{"compound": "Ge2SiC", "space_group": "P3m1", "system": "(11-20) surface, 7.1 Å film", "method": "PBEsol", "electron affinity [eV]": 4.31}